orthorhombic GeScSi in Cmcm, orthorhombic / DFT-r2SCAN / formation energy -0.5 eV/atom
orthorhombic Mg7N6Si in Ibam, orthorhombic / DFT-r2SCAN / formation energy -1.0 eV/atom
rhombohedral Cs8AuTl6In5 intermetallic in R-3c, rhombohedral / r2SCAN+rVV10 / formation energy -0.3 eV/atom
Ag2CuVO4 in P1 / r2SCAN+rVV10 / formation energy -1.3 eV/atom